DFT results

Formula, Theory, Remark, Result
breakdown of Ru(CH2CHCHCH2)(CO)3 already adsorbed on ruthenium (0001) into Ru(CH2CHCHCH2)(CO)2* and CO*, harmonic transition-state theory on RPBE//rev-vdW-DF2, -, "log10 of the forward rate constant in s⁻¹ (200 °C) 7.0; log10 of the forward rate constant in s⁻¹ (300 °C) 8.3; log10 of the forward rate constant in s⁻¹ (400 °C) 9.1; log10 of the backward rate constant in s⁻¹ (300 °C, per site at unit coverages) 4.0; log10 of the reaction probability per collision from the gas (300 °C) 0.0"
reaction Co(CH3CH(CH2)CH3)Cl* → CoCl* + CH3CH(CH2)CH3* on Al/Co-terminated CoAl(110), harmonic transition-state theory on r2SCAN+rVV10//rev-vdW-DF2, "the same calculation in rev-vdW-DF2 missed its lab check on barriers; the energy of spin polarization is rev-vdW-DF2's; the program warned about an electronic state; may be too high, as its change with spin is borrowed; the slab's lower magnetic state isn't used", "log10 of the forward rate constant in s⁻¹ (200 °C) 8.7; log10 of the forward rate constant in s⁻¹ (300 °C) 9.7; log10 of the forward rate constant in s⁻¹ (400 °C) 10.3; log10 of the backward rate constant in s⁻¹ (300 °C, per site at unit coverages) 6.3"